DFT (PBE) gives antifluorite disodium oxide (+0.8% biaxial strain in the (110) plane) a calculated energy band gap of 1.96 eV.

DFT (PBEsol) predicts that NiNaSe2 (C2/c) (+2% biaxial strain in the (001) plane, other dimensions held) has a calculated energy band gap of 0.00 eV.